Calculated properties

[HSE06@PBE] AlGaN₂ (P3m1, no. 156), (11-20) face, 6.2 Å film: electron affinity = 3.08 eV
[SevenNet-0 (machine-learned potential)] CdZnTe₂ (Pm, no. 6): energy of mixing from ZnTe and CdTe in the R3m structure = 7.587 meV/atom
[DFT (PBE)] InP, (110) film, about 13 Å thick, with Sb for the outermost P: mean distance to the nearest neighbour = 2.591 Å, height between the outermost atoms = 11.81 Å, distance from a replaced site to the nearest atom of the rest of the film = 2.769 Å
[HSE06 hybrid DFT] Bi, (11-20)-oriented film, about 9 Å thick, with Sn for the outermost Bi: calculated band gap = 0.00 eV